First-principles data

compound	method	remark	top zone-centre optical mode [cm⁻¹]
tetragonal CsAuI₃	DFT-PBE	without LO-TO splitting	187